Q: What does LDA give for Cu2ZnSiTe2Se2 (space group P1) (remark: doubtful: it includes the strain energy of another functional's geometry)?
A: The enthalpy of formation is -0.12 eV per atom.

Task: estimate the r²SCAN result for YbCdSn (space group P-62m) (remark: doubtful).
Answer: enthalpy of formation -0.57 eV per atom